{"formula": "trigonal MoNbS2Se2", "sg": "P3m1, trigonal", "case": "Sb dopant on a Se site (next to 3 Mo), 1 in 8", "xc": "PET-OMat-S (machine-learned potential)", "remark": "doubtful: it includes the strain energy of another functional's geometry", "substitutional energy [eV]": 1.39}
{"formula": "tetragonal CuLi5Nb2S8", "sg": "P-4m2, tetragonal", "case": "far pair", "xc": "DFT-HSE06", "calculated largest energy gap near the Fermi level [eV]": 3.146, "calculated energy gap between occupied and unoccupied states [eV]": 3.146}